Simulation summary

Within DFT-r2SCAN, NaBiCu2O4 in P4/nmm is found to have a sizes of spin moments (with spin-orbit coupling, Cu) of 0.54 μB.
Within r²SCAN+rVV10, Tl3NpSb2Se6 in C2/m is found to have a sizes of spin moments (with spin-orbit coupling, Np) of 3.54 μB.
Ta2Fe3Pt4 in C2/m was studied in DFT-r2SCAN, where its sizes of spin moments (with spin-orbit coupling, Ta) equals 0.28 μB, its sizes of spin moments (with spin-orbit coupling, Pt) equals 0.15 μB and its net spin moment (with spin-orbit coupling) equals 8.41 μB per formula unit.
Within DFT-r2SCAN, La2CrTaN5 in P21 is found to have a sizes of spin moments (with spin-orbit coupling, Cr) of 1.24 μB.